TiNb3C4 in Pmm2 by DFT-r2SCAN -> density 6.420 g cm⁻³, average nearest-neighbour interatomic distance 2.159 Å, a-axis lattice constant 3.088 Å, b 3.100 Å, length of lattice vector c 10.12 Å, mean distance between the carbon site and the 2 closest atoms 2.174 Å
gallium tantalate in Immm, #71 by DFT-HSE06 -> density 8.001 g cm⁻³, average nearest-neighbour interatomic distance 1.948 Å, a-axis lattice constant 6.551 Å, b 6.576 Å, length of lattice vector c 12.13 Å
AlCu2Hf2SiAs2 in P-4m2, #115 by DFT-r2SCAN -> density 8.876 g cm⁻³, average nearest-neighbour interatomic distance 2.594 Å, a-axis lattice constant 3.675 Å, length of lattice vector c 9.545 Å, mean distance between the aluminum site and the 8 closest atoms 2.731 Å
IrAsO2F6 in Cmmm, #65 by HSE06+D3 -> density 4.896 g cm⁻³, average nearest-neighbour interatomic distance 1.795 Å, a-axis lattice constant 5.878 Å, b 8.151 Å, length of lattice vector c 5.850 Å, mean distance between the arsenic site and the 2 closest atoms 1.587 Å